HgP2Sr2 [I4/mmm] was studied in DFT-r2SCAN, where its lowest zone-center optical phonon frequency (negative if imaginary) equals 49.42 cm⁻¹.
Within MACE-MPA-0 (machine-learned potential), CrFe3Ir3V [P-6m2] is found to have a lowest zone-center optical phonon frequency (negative if imaginary) of 79.27 cm⁻¹.
Within PET-OMat-S (machine-learned potential), Ba4AsP11 [P1] is found to have a lowest zone-center optical phonon frequency (negative if imaginary) of 48.42 cm⁻¹.
Within PET-OMAD-S (machine-learned potential), BaBiCaSi [Pmmm] is found to have a lowest zone-center optical phonon frequency (negative if imaginary) of 56.62 cm⁻¹.
Within DFT-HSE06, Al2As4In3Sb [R3m] is found to have a lowest zone-center optical phonon frequency (negative if imaginary) of 30.69 cm⁻¹.
Within DFT-r2SCAN, Co6Sc3TiZr2 [Cmmm] (remark: doubtful) is found to have a lowest zone-center optical phonon frequency (negative if imaginary) of 119.8 cm⁻¹.
Within DFT-PBEsol, CsHKSb [P3m1] is found to have a lowest zone-center optical phonon frequency (negative if imaginary) of 37.26 cm⁻¹, an average electronic part of the relative permittivity of 5.402 and a directionally averaged long-wavelength refractive index of 2.324.
silicon disulfide [P2_1/c] was studied in DFT (LDA), where its lowest zone-center optical phonon frequency (negative if imaginary) equals 81.57 cm⁻¹.
Within r2SCAN+D3(BJ), Ta2Sn2S7Se [P3m1] (+0.75% uniaxial strain along [11-20]) is found to have a lowest zone-center optical phonon frequency (negative if imaginary) of 17.45 cm⁻¹.
Within DFT-PBEsol, CrRh [Pmma] is found to have a lowest zone-center optical phonon frequency (negative if imaginary) of -35.10 cm⁻¹.
Within MACE-MPA-0 (machine-learned potential), BaGaMg [P4/nmm] is found to have a lowest zone-center optical phonon frequency (negative if imaginary) of 61.57 cm⁻¹.
Within DFT (LDA), RbK4CuO2S [P4/mmm] is found to have a lowest zone-center optical phonon frequency (negative if imaginary) of 55.20 cm⁻¹.